DFT (r2SCAN) predicts that Li5CuO4 in C2/m (-1.5% biaxial strain in the (100) plane) has a V/N of 9.2 A^3/atom.